Compound	Space group	Case	Functional	Remark	Average outward movement of the atoms coordinating the defect site [angstrom]
Co4NiSi9W	R3m, rhombohedral	neutral silicon vacancy defect (site 5 of 9), 45-site supercell	r²SCAN	doubtful: the result may have an error that comes from the set-up or the analysis	-0.023